Computed values

Ca4MgTe3S2 [Imm2] / optB88-vdW (remark: doubtful: the cell and its end members may not have kept one structure) / energy of mixing from Ca4MgS5 and Ca4MgTe5 in the Immm structure 59.66 meV/atom